Within RPA@r²SCAN, Li5SbO5 (space group C2/m) is found to have an enthalpy of formation of -2.1 eV/atom.
Ag2TlInS4 (space group I-4) was studied in HSE06 hybrid DFT, where its enthalpy of formation equals -0.4 eV/atom.
Within HSE06 hybrid DFT, Zr6GeBi2 (space group P-62m) (remark: doubtful: it includes the strain energy of another functional's geometry) is found to have an enthalpy of formation of -0.6 eV/atom.
PtTe5 (space group P2/m) was studied in rVV10 (remark: doubtful: it includes the strain energy of another functional's geometry), where its enthalpy of formation equals -0.1 eV/atom.
Within r²SCAN-L, Sb4As2Te3S (space group Cm) (remark: doubtful: it includes the strain energy of another functional's geometry) is found to have an enthalpy of formation of -0.1 eV/atom.
Within DFT (PBEsol), HgAsP (space group R3m) is found to have an enthalpy of formation of 0.1 eV/atom.
SrRuRhP2 (space group I-4m2) was studied in DFT (PBEsol), where its enthalpy of formation equals -1.0 eV/atom.
SnGe3Se8 (space group C2) was studied in HSE06 hybrid DFT, where its enthalpy of formation equals -0.3 eV/atom.
LaScP2 (space group R-3m) was studied in PET-MAD-S 1.6 (machine-learned potential), where its enthalpy of formation equals -1.7 eV/atom.
Within TM, HfO2 (space group P4/nbm) (remark: doubtful: it includes the strain energy of another functional's geometry) is found to have an enthalpy of formation of -3.6 eV/atom. Measurements on HfO2 (monoclinic, P21/c) find a formation enthalpy of -1113 kJ/mol (298 K).
PtAg3 (space group I4/mmm) was studied in DFT-LDA (remark: doubtful: it includes the strain energy of another functional's geometry), where its enthalpy of formation equals 0.0 eV/atom.
Within DFT-LDA, HgZn2Te3 (space group Imm2) (remark: doubtful: it includes the strain energy of another functional's geometry) is found to have an enthalpy of formation of -0.3 eV/atom.